DFT results

## ordered Hf0.5Ti0.5Te2 (space group Imma)
r²SCAN+D3(BJ) results
formation energy: -0.9 eV per atom

## Au3Cu3Sn2 (space group Pmmm)
r2SCAN results
formation energy: 0.0 eV per atom

## Ni5RuAl6 (space group Cmmm)
r2SCAN results
formation energy: -0.7 eV per atom

## Ca2NiO3Br (space group P4/nmm)
r²SCAN+D3(BJ) results
formation energy: -2.3 eV per atom

## K2TeI2Br2 (space group P4_2/mnm)
PET-OMAD-S (machine-learned potential) results
formation energy: -1.1 eV per atom

## La3Co2NiSn3 (space group P-62m)
PBEsol results
formation energy: -0.5 eV per atom

## YSc3AlN5 (space group Imm2)
MACE-MPA-0 (machine-learned potential) results
formation energy: -1.6 eV per atom

## Co3Ni2 (space group P4/mmm)
PBEsol results
formation energy: 0.0 eV per atom